1. cubic ZnS (space group F-43m), under [111] uniaxial tensile stress: HSE06 on r²SCAN geometries (remark: the same calculation in r2SCAN missed its lab check) theoretical tensile strength (estimated at the strain of the r2SCAN stress peak) 12.0 GPa
2. quartz-type GeO2, P-on-Ge substitution (P(Ge)), charge +1, C2 symmetry, local vibrational mode: the 6th highest of 9, in a phonon gap: r2SCAN (remark: may lie within the host's longitudinal optical band) normalised kinetic energy distribution (KED) weight of the Ge atom contributing less to the mode out of 2 nearby 0.04, angle between the c axis and the displacement of the defect P atom 5 deg
3. amorphous InGaZnO4 of low density (4.75 g/cm³), O atom (neighbours Ga at 1.95 Å (which has 4 O), In at 2.15 Å (5 O), In at 2.16 Å (5 O), In at 2.62 Å (6 O)), defect-free, quenched sample 5, 1 eV broadening, energy scale calibrated to ZnO's measured peak: r²SCAN with a full core hole (remark: not checked against measurements; a learned potential made the glass) X-ray absorption cross-section σ at O K-edge peak 1 of 2 1.35 Mb, peak absorption cross section at the oxygen K edge (2nd peak out of 2) 0.58 Mb
4. In2O3 in the amorphous state, In atom (bonded to 6 O at 2.08 to 2.27 Å), non-defective cell, melt-quench realization 5: LAK on r²SCAN geometries (remark: such values missed their lab check, which had only other elements; a learned potential made the glass) indium-115 quadrupolar coupling C_Q -187 MHz